First-principles data

crystal; space group; system; method; mean outward shift of the defect site's first shell of neighbours [Å]; largest shift of a host atom [Å]
L12 Fe₃Pt; -; neutral Fe-site vacancy (site 1 of 2), 32-atom supercell; PBEsol; -0.051; 0.134
cubic Mo₆PtAl; #200; neutral Al-on-Pt antisite defect, 32-atom supercell; PBEsol; -0.007; 0.008
tetragonal silver indium selenide; -; neutral Ag-on-Se antisite defect, 32-atom supercell; r2SCAN; 0.085; 0.518
SrPd2As2; I4/mmm; neutral As vacancy, 25-atom cell; PBE; 0.356; 0.494